Q: What does HSE06 give for Ca1 Co2 N1 Si2 (#139)?
A: The theoretical band gap is 0.00 eV.

Q: What does r2SCAN give for Ca3 La1 Mg4 (#123)?
A: The density of states within about 0.2 eV of the Fermi level is 0.964 states/eV per atom.

Task: estimate the HSE12s result for the (001) surface plane of N1 Ti1 Zr1 (#12) (19.7 Å slab).
Answer: theoretical band gap 0.00 eV

Task: estimate the r2SCAN+D3(BJ) result for Se3 Te1 Zr2 (#8).
Answer: volume 27.1 Å³/atom

Task: estimate the HSEsol result for Zn2SnSeS3 (Cm).
Answer: theoretical band gap 1.93 eV

Task: estimate the PBEsol result for Al_{Ga} in Au2 Ga2 Sn1 (#194) (1/12 substitution).
Answer: density of states within about 0.4 eV of the Fermi level 0.311 states/eV per atom

Q: What does GFN1-xTB (tight binding) give for Al1 As4 Ga5 P2 (#12) (remark: doubtful: the cell and its end members may not have kept one structure)?
A: The energy of mixing from Al3PAs2 and Ga3PAs2 in the Immm structure is -22.01 meV/atom.

Task: estimate the optB86b-vdW result for the (100) surface plane of Mg8 Pd2 Sn3 (#65) (4.3 Å slab) (remark: doubtful: it includes the strain energy of another functional's geometry).
Answer: surface energy 0.69 J/m2

Q: What does HSE06 give for Hg2 S4 Se1 Zn3 (#119)?
A: The formation energy is -0.65 eV/atom.

Task: estimate the PET-MAD-S 1.6 (machine-learned potential) result for the (11-20) surface of ScAgGa (P63/mmc) (6.7 Å film).
Answer: surface energy 1.53 J/m2

Task: estimate the rev-vdW-DF2 result for In2 S1 Se1 Te1 (#8) (remark: doubtful: it includes the strain energy of another functional's geometry).
Answer: formation energy -0.43 eV/atom

Task: estimate the r2SCAN result for the (110) surface plane of Fe1 Ru1 Sc1 Ta1 (#216) (8.7 Å slab).
Answer: surface energy 2.50 J/m2

Task: estimate the r2SCAN+SOC result for the (11-20) surface of Sc3Sb2S (P-3m1) (5.9 Å film) (remark: doubtful: it includes the strain energy of another functional's geometry).
Answer: surface energy 1.05 J/m2

Task: estimate the r2SCAN result for the (110) surface plane of Hf1 Ru4 Zr5 (#123) (4.6 Å slab) (remark: doubtful).
Answer: density of states within about 0.2 eV of the Fermi level 0.812 states/eV per atom

Q: What does PBEsol+DMFT give for In3 Rh2 Sc3 (#189)?
A: The largest lasting moment of a d shell in the paramagnet is 0.041 μB, the largest instantaneous moment of a d shell is 1.168 μB and the mass enhancement of the quasiparticles is 1.028.

Q: What does vdW-DF3-opt2 give for the (100) surface plane of B1 Co1 N1 Sc1 (#129) (9.9 Å slab) (remark: doubtful: it includes the strain energy of another functional's geometry)?
A: The surface energy is 2.69 J/m2.

Q: What does SevenNet-l3i5 (machine-learned potential) give for C2 Fe1 Sc2 (#12)?
A: The shear modulus (Hill average) is 60.78 GPa, the Young's modulus (Hill average) is 151.2 GPa, the Poisson's ratio (Hill average) is 0.244, the longitudinal speed of sound in a polycrystal is 6.497 km/s, the transverse speed of sound in a polycrystal is 3.781 km/s and the elastic Debye temperature is 527.6 K.

Task: estimate the PBEsol result for the (101) surface plane of Mo8 W1 (#139) (8.9 Å slab).
Answer: surface energy 3.58 J/m2

Task: estimate the HSE06 result for the (010) surface plane of Bi5 Te1 Y6 (#12) (13.2 Å slab).
Answer: theoretical band gap 0.00 eV

Q: What does BEEF-vdW give for Mo_{W} in C3 Nb5 W1 (#156) (1/4 substitution)?
A: The density of states within about 0.4 eV of the Fermi level is 0.453 states/eV per atom.

Q: What does HSE06 give for the (100) surface of CdHgOSe (Pca21) (6.7 Å film)?
A: The theoretical band gap is 1.41 eV.

Task: estimate the r2SCAN+D3(BJ)-ATM result for Br_{O} (1-fold site) in Ba1 O8 Ti1 V2 (#164) (1/24 substitution).
Answer: net spin moment of the cell 1 μB

Q: What does LDA give for Te_{As} in As2 Cs2 Ge1 (#72) (1/12 substitution)?
A: The theoretical widest gap near the Fermi level is 0.429 eV and the theoretical gap between filled and empty levels is 0.063 eV.

Task: estimate the PBEsol result for a film, in (110) orientation, of Ba2 Na1 O6 Ru1 (approximately 12 Å thick, with C on the outermost O sites).
Answer: mean distance to the nearest neighbour 2.010 Å, height between the outermost atoms 12.42 Å and distance from a replaced site to the nearest atom of the rest of the film 2.114 Å